In2SeS (space group P63mc, #186) by PBE+D3(BJ) → lowest q = 0 optical phonon frequency ν_opt (minus sign if imaginary) 19.76 cm^-1
TlAuP2 (space group R3m, #160), (11-20) surface, 4.0 Å film by r2SCAN meta-GGA → WF 5.17 eV
Sc3SbAs2Se3Te6, 2D sheet by PW91 → calculated E_g 0.65 eV
Co2NiSi6 (space group P-3m1), As substituting for Si (next to 4 Co), 4.17% As by GGA-PBEsol → cell length a 3.772 Å, c lattice constant 9.261 Å, ⟨d⟩ from the doped site to its 4 NNs 2.319 Å, relative variation of the volume per atom 0.679 %
RuCuAl4 (space group I422) by GGA-PBEsol → lowest q = 0 optical phonon frequency ν_opt (minus sign if imaginary) 149.3 cm^-1
TaSiAs (space group P4/nmm), (100) surface, 5.2 Å film by DFT-LDA → electronic density of states near the Fermi level (within about 0.2 eV) 0.797 states/eV per atom
CoNiSn4 (space group P4/mmm, #123), silver on the nickel site, 1 in 4 by GGA-PBEsol → electronic density of states near the Fermi level (within about 0.4 eV) 0.450 states/eV per atom
Ni5CuAl6 (space group Cmmm, #65), (010) surface, 6.1 Å film by r²SCAN+rVV10 (remark: doubtful: it includes the strain energy of another functional's geometry) → surface energy per unit area 1.98 J/m2